{"formula": "fluorinated (-111) facet of m-HfO2 (θ_F = 18.3 nm⁻²)", "case": "surface Hf atom (bonded to 3 O and 3 F, and to Cl of the adsorbate; 2.2 Å below the adsorbate-free surface's top heavy atom) beside intact adsorbed SiMe3Cl, surface coverage 0.76 nm⁻²", "xc": "r2SCAN ΔSCF on r2SCAN+rVV10 geometries", "remark": "its lab check passed, but had no case like this; the surface is metastable, as it has a lower form; a bond of the surface opens; less sure for a transition metal in a compound", "EB(Hf 4f7/2) − EB(substrate Hf 4f7/2) [eV]": 0.86, "initial-state contribution to the Hf 4f7/2 core-level shift relative to the substrate peak [eV]": 0.71, "final-state (screening) contribution to the Hf 4f7/2 binding energy shift from the substrate line [eV]": 0.15}